First-principles data

ZrCoAs in Pnma by DFT-r2SCAN -> resistivity times mean free path along worst axis 138 ×10⁻¹⁶ Ω m²
CoTi2S4 in C2/m by DFT-r2SCAN -> bulk over shear modulus 1.37, longitudinal sound speed 6.30 km/s, transverse sound speed 3.83 km/s, mean sound speed 4.23 km/s, Debye temperature 497 K, minimum lattice thermal conductivity 1.2 W/(m K)
CsCaUBr6 in P-31c by r2SCAN+U -> energy above hull 22 meV/atom, density 3.74 g/cm³
K3Mn2Cl9 in C2/c by r2SCAN+U+rVV10 -> net magnetic moment 0.00 μB per atom
Y2Pt3 in C2/m by DFT-r2SCAN -> mean Bader basin volume (Y) 14.5 Å³, mean Bader basin volume (Pt) 24.3 Å³
zirconium silicon selenide (ZrSiSe) in P4/nmm by DFT-r2SCAN -> field gradient Vzz (Se) -1.78 ×10²¹ V/m², field gradient's asymmetry (Se) 0.00
orthorhombic perovskite silver metaniobate in Pbcm by DFT-r2SCAN -> nearest neighbours (Nb–O) 1.87 Å, nearest neighbours (Ag–O) 2.41 Å
C2H8Cl2MnN4O2 in Iba2 by r2SCAN+rVV10 -> bulk over shear modulus 2.31, longitudinal sound speed 4.11 km/s, transverse sound speed 2.15 km/s, mean sound speed 2.41 km/s, Debye temperature 327 K, minimum lattice thermal conductivity 0.97 W/(m K)